First-principles data

We ran GGA-PBEsol on cobalt disilicide (Fm-3m) (fluorite-type structure, under a constant hydrostatic pressure of 8 GPa, in shear on (001) along [110], other stresses relaxed, stress and strain counted from the hydrostatic state) (remark: past the first instability in r2SCAN) and found that its true shear stress at a shear strain of 28% is 24.3 GPa, its true shear stress at a shear strain of 31.5% is 26.9 GPa, its true shear stress at a shear strain of 35% is 27.4 GPa, its true shear stress at a shear strain of 36.8% is 26.8 GPa and its true shear stress at a shear strain of 38.5% is 25.4 GPa. When interstitial B in α-Ga2O3 (R-3c) is calculated with DD-RSH-CAM + a hydrogenic model with r2SCAN's band mass (remark: a lower state may be missing; the host's gap may be too wide; this method missed its lab check), the (+/0) thermodynamic transition level above the valence band edge is 5.89 eV and the (+/0) thermodynamic transition level below the conduction band edge is 0.02 eV.